Simulation summary

## one adsorbed Pt atom on a (110)-oriented Ta substrate compressed by 1.5% along both in-plane directions
RPBE results
remark: not checked against measurements
hopping diffusion barrier in the easiest direction: 0.598 eV

## individual Cr atom on an uncovered InP(110) substrate
rev-vdW-DF2 results
remark: the same calculation in r2SCAN+rVV10 missed its lab check on barriers; the adatom is metastable, as it's lower once it enters or rearranges the surface; it may sink or react before it hops; it lies within the top layers, so is no ordinary adatom
hopping diffusion barrier in the easiest direction: 0.396 eV

## single Co adatom on the Al(111) surface whose outermost layer is one-quarter Ag
DFT (PBEsol) results
remark: not checked against measurements; the adatom is metastable, as it's lower once it enters or rearranges the surface; functionals disagree on its spin; the added element's arrangement is assumed
hopping diffusion barrier in the easiest direction: 0.705 eV
barrier for exchange with a surface atom: 0.381 eV

## single Co adatom on graphene under 3% of biaxial tension
rev-vdW-DF2 results
remark: the same calculation in r2SCAN+rVV10 missed its lab check on barriers
hopping diffusion barrier in the easiest direction: 0.496 eV

## isolated Sn atom on bare Si(100) with tilted surface dimers in p(2×2) order
DFT (PBEsol) results
remark: the same calculation in r2SCAN+rVV10 missed its lab check on barriers; assumes that the spin changes freely along the path
hopping diffusion barrier in the easiest direction: 0.504 eV

## isolated Rh atom adsorbed on the basal plane of single-layer 1T-SnS2
DFT (PBEsol) results
remark: the same calculation in r2SCAN+rVV10 missed its lab check on barriers
hopping diffusion barrier in the easiest direction: 1.651 eV

## a single Ni adatom on Ag(100)
DFT (PBEsol) results
remark: the same calculation in r2SCAN+rVV10 missed its lab check on barriers
hopping diffusion barrier in the easiest direction: 0.965 eV
barrier for exchange with a surface atom: 0.462 eV

## a single Mn adatom on Cu(110) under 3% of biaxial tension
DFT (PBEsol) results
remark: not checked against measurements; the adatom is metastable, as it's lower once it enters or rearranges the surface
hopping diffusion barrier in the easiest direction: 0.136 eV
hopping diffusion barrier in the second easiest direction: 1.232 eV
barrier for exchange with a surface atom: 0.243 eV

## single Y atom adsorbed on Ni(100)
RPBE results
remark: the same calculation in r2SCAN+rVV10 missed its lab check on barriers
hopping diffusion barrier in the easiest direction: 0.260 eV

## individual Pt adatom on a bare (-111)-oriented monoclinic HfO2 substrate
rev-vdW-DF2 results
remark: the same calculation in r2SCAN+rVV10 missed its lab check on barriers; the adatom is metastable, as it's lower once it enters or rearranges the surface
hopping diffusion barrier in the easiest direction: 0.738 eV

## isolated Na atom adsorbed on the basal plane of single-layer 1T-PtSe2
HSE06//r2SCAN+rVV10 results
remark: the same calculation in r2SCAN+rVV10 missed its lab check on barriers; the program warned about an electronic state; may depend on the cell and k-mesh
hopping diffusion barrier in the easiest direction: 0.098 eV

## Ag₁ on the siloxane-bridged α-quartz SiO2(0001) surface
rev-vdW-DF2 results
remark: the same calculation in r2SCAN+rVV10 missed its lab check on barriers; the search for paths was incomplete
hopping diffusion barrier in the easiest direction: 0.030 eV
hopping diffusion barrier in the second easiest direction: 0.031 eV